Calculated properties

Ag monomer on bare GaAs(110); r2SCAN+rVV10 (remark: this method missed its lab check on barriers; a lower route may have been missed); surface migration energy by the hopping mechanism, easiest direction: 0.225 eV
one added water molecule (whole or as two hydroxyls) in amorphous In-Ga-Zn oxide (In:Ga:Zn = 1:1:4), Fermi level at the conduction band minimum, against water vapour; r2SCAN (remark: a learned potential made the glass; not checked against measurements, and a related check on crystals missed; without dispersion); SD of ΔH_f over void-adjacent sites, q = 0, molecule intact: 0.35 eV
β-gallium oxide (C2/m, No. 12), arsenic substitutional on gallium (As_Ga), charge +1, spin 1/2, on the Ga site with 4 O at a mean 1.84 Å, about Cs symmetry, nucleus: O with 1 As at 1.92 Å and 3 Ga at 2.04 to 2.08 Å, 1.92 Å from the atom with the most spin; HSE06 (remark: this charge is never the stable one); atomic p spin population ρ_p (PAW sphere): 0.200 electrons
Si diffusion toward the bulk at the Pd(111) surface, 1.7 Si atoms/nm², from its most stable site on the surface to that 2.15 to 4.3 Å deep; RPBE on rescaled rev-vdW-DF2 geometries (remark: not checked against measurements; the saddle leads to a state with a displaced host atom; not the effective barrier, as the route passes a lower minimum that would trap the atom); saddle-point energy relative to the initial site, ZPE not included: 0.45 eV
aluminum nitride, interstitial nitrogen (N_i), charge 0, Cs symmetry, local vibrational mode: the only one, mainly a stretch of N-N; r2SCAN; modal KE fraction (N neighbor, 1.38 Å from defect N): 0.54; fractional contribution of the defect's nitrogen atom to the kinetic energy of the mode: 0.45; vibration angle of the defect's N atom with respect to the c-axis: 39 degrees
elementary step SiHF3* → SiHF2* + F* on the Si-terminated (210) surface of HfSi (cell with b < c < a); optB88-vdW//rev-vdW-DF2 (remark: the same calculation in rev-vdW-DF2 missed its lab check); barrier height from the adsorbed reactant to the transition state: 0.19 eV; transition-state energy relative to the gas-phase reactant: -0.84 eV
clean (111) surface of copper, N atom (bonded to 3 C and Al) of intact adsorbed AlH3(NEtMe2), coverage 1.14 per nm²; r2SCAN ΔSCF on r2SCAN+rVV10 geometries (remark: its lab check passed, but had no case like this; at best metastable, as a reacted form is lower; the hole is probably overscreened in this small cell); N 1s core-level binding energy relative to E_F (calibrated against one experimental peak): 401.23 eV
otherwise clean (10-10)-oriented InN surface, reaction H2O(g) + CH3* → OH* + CH4(g) (exchange with a surface group; the molecule's H atom bonds to the surface group's C atom, and the rest of the molecule stays on the surface) at a surface In atom, a neighbouring N bears H, 1.61 nm² cell; r2SCAN+rVV10; q_B(reacting In, TS): 1.58 e; q_B(reacting C, TS): -0.44 e; q_B(reacting O, TS): -1.20 e; q_B(reacting H, TS): 0.42 e
ZrSiO4 (I41/amd), interstitial Ni; HSE06 (remark: a lower state may be missing; this method missed its lab check on levels); zero-phonon line for hole capture in charge state +1: 3.42 eV; relaxation energy for hole capture in charge state +1: 1.42 eV; mean energy of the phonons coupled to hole capture by a centre of charge +1: 64 meV; Huang–Rhys factor S (lower bound, hole capture, q = +1): 22.3; classical activation energy for non-radiative capture of a hole by the defect with charge +1: 0.70 eV; vertical emission energy for radiative hole capture by the +1 state: 1.99 eV
O interstitial near the Ge(001) interface with Al2O3, 1.5 Å into the Ge from interface 2, the lower (001) face of Ge against Al2O3, bonded to 2 Ge at charge 0, bonded to 1 Al + 2 Ge at charge -2; HSE06 (remark: one site in one model; one charge is only metastable; not converged with the cell's size; this method missed its lab check; includes rebonding); 1D configuration coordinate offset ΔQ, charge states 0/-2: 14.4 amu^½ Å
argutite (germanium dioxide), complex formed by a gallium substitutional on germanium and a silicon substitutional on germanium (Ga_Ge–Si_Ge), charge +1, spin 1, about Cs symmetry, nucleus: Si with 6 O at 1.73 to 1.85 Å, part of the defect, 4.62 Å from the atom with the most spin; HSE06 (remark: the isotropic part lacks core polarization); ²⁹Si principal hyperfine coupling constant (smallest in magnitude): 9.37 MHz; ²⁹Si hyperfine parameter A_2 (principal values ordered by magnitude): 10.2 MHz; largest-magnitude principal value of the ²⁹Si hyperfine tensor: 10.4 MHz
low-density amorphous InGaZnO4 (4.75 g/cm³), O atom (neighbours Ga at 1.87 Å (which has 4 O), In at 2.11 Å (4 O), In at 2.12 Å (5 O); 3.29 Å from the defect) at an O vacancy (charge 0; the missing O was bonded to 3 In and 1 Ga; nearest metals In at 1.6 Å, In at 2.2 Å, In at 2.5 Å, Ga at 2.6 Å and Zn at 3.4 Å), 1 eV broadening, energy scale calibrated to ZnO's measured peak; r2SCAN with half a core hole (remark: not checked against measurements; a learned potential made the glass); oxygen K-edge photoabsorption cross section at peak 1 of 2: 1.26 Mb; O K-edge absorption cross section at the 2nd of 2 peaks: 0.69 Mb